[r²SCAN ΔSCF on r²SCAN+rVV10 geometries] clean NiAl(110), surface Ni atom (bonded to H, 6 Al and 4 Ni, and to B of the adsorbate; 0.1 Å below the adsorbate-free surface's top heavy atom) beside intact adsorbed BH3, adsorbate coverage of 1.08 per nm² (remark: its lab check passed, but had no case like this): Ni 2p3/2 XPS peak position on a Fermi-referenced binding-energy scale calibrated with one measured line = 852.90 eV, ΔBE(Ni 2p3/2) vs. the substrate peak = 0.03 eV, initial-state contribution to the Ni 2p3/2 core-level shift relative to the substrate peak = 0.14 eV, final-state (screening) contribution to the Ni 2p3/2 binding energy shift from the substrate line = -0.11 eV